Computed values

bare TiN(100), surface Ti atom (bonded to 5 N, and to O of the adsorbate; level with the adsorbate-free surface's top heavy atom; one of 3 alike) beside the adsorbed product of the step Ti(OiPr)4 → Ti(OiPr)3* + OiPr*, coverage 0.86 per nm²
functional: r²SCAN on r²SCAN+rVV10 geometries
remark: not fully relaxed in its magnetic state; the product may have lower forms
ground-state q_Bader(Ti): 1.87 e
Bader charge of Ti with the core hole (hole charge included): 1.49 e
initial-state Ti 2p3/2 CLS range over like atoms (max − min): 0.40 eV